First-principles data

Mg2SiGeO6 [R3]
functional: vdW-DF-cx
mean electron mass: 0.40 m_e

trigonal Co5PdNi4 [P3m1, #156], under biaxial strain of -2.25% in the (0001) plane
functional: PBEsol
net moment: 1.09 μB/atom

monoclinic NaOH
functional: PBEsol
mean electron mass: 0.46 m_e

monoclinic Li3V3ZnO8 [C2/m, #12]
functional: r2SCAN
largest spin moment on one atom: 1.380 μB